DFT results

FeNiZn$_{4}$Cd$_{2}$ in P4/mmm | MACE-MPA-0 (machine-learned potential) | mean atomic volume: 15.1 Å³/atom
In$_{3}$Ga$_{3}$Sb$_{2}$As$_{4}$ in P3m1 | r2SCAN meta-GGA | mean atomic volume: 27.8 Å³/atom